Calculated properties

We ran r2SCAN + SOC on C6H18ClN3O7S [P31c] and found that its spin-orbit-induced spin splitting in the valence band is 6 meV, its valence-band spin-splitting coefficient α is 0.05 eV Å and its conduction-electron spin splitting is 0.00 meV.